DFT results

1. an O vacancy with added H near the interface of HfO2/SiO2 on Si(001) (model 2), 1.0 Å into the amorphous SiO2 from interface 1, the upper (001) face of Si against SiO2: TASK (remark: one site in one model; the same calculation in HSE06 missed its lab check) transition level above valence band of Si (+1/0) 0.21 eV
2. interstitial Si near the interface of Si4O5N2 on Si(001), 1.6 Å into the Si from interface 1, bonded to 1 N + 1 O + 1 Si at charge +2, bonded to 2 Si at charge -1: hybrid DFT (HSE06) (remark: one site in one model; one charge is only metastable; the defect moves or rebonds away from this site; this method missed its lab check) transition level above valence band of Si (+1/0) -0.86 eV, transition level below conduction band of Si (+1/0) 1.99 eV, transition level above valence band of amorphous Si4O5N2 (+1/0) 1.64 eV, transition level below conduction band of amorphous Si4O5N2 (+1/0) 4.37 eV
3. (V_N + 2H) defect near the interface of Si$_{3}$N$_{4}$ with the Si(001) substrate, a-Si$_{3}$N$_{4}$ side of interface 1, d = 3.7 Å: DFT (r2SCAN) (remark: one site in one model; one charge is only metastable; the glass itself may hold the carrier; the passivant doesn't stay bonded at the defect; the defect moves or rebonds away from this site; the same calculation in HSE06 missed its lab check) transition level above valence band of Si (+3/+1) -0.75 eV
4. O vacancy with added H and Cl near the interface of SiO2 on Si(001) (model 2), depth in Si = 0.8 Å, relative to interface 1: HISS (remark: one site in one model; one charge is only metastable; the same calculation in HSE06 missed its lab check) transition level above valence band of Si (+2/0) -0.23 eV, transition level above valence band of Si (+1/0) -0.78 eV